crystal & symmetry & method & remark & ratio of bulk modulus to shear modulus & longitudinal sound velocity [km/s] & transverse sound velocity [km/s] & average speed of sound [km/s] & Debye temperature T_D [K] & κ_L,min [W/m-K] \\
\hline
Y6Zn5Ge & Cmmm & r²SCAN & metallic, and in good metals electrons carry most of the heat & 1.74 & 4.58 & 2.61 & 2.90 & 306 & 0.68 \\
Zr2NiSi2 & C2/m, no. 12 & r²SCAN & metallic, and in good metals electrons carry most of the heat & 1.89 & 6.73 & 3.75 & 4.18 & 493 & 1.2 \\